Simulation summary

Q: What does r²SCAN+rVV10 give for Sr2IrSi in R3m?
A: The wavelength at the reflectance minimum is 620 nm and the reflectivity at the bottom of the spectral dip is 41 %.

Q: What does r²SCAN+U give for O12P3TiWZn in R3c, rhombohedral?
A: The shear modulus G is 37.4 GPa, the modulus of elasticity in tension is 103 GPa, the transverse contraction ratio is 0.37, the density ρ is 4.28 g/cc, the bulk modulus is 135 GPa and the AU is 0.08.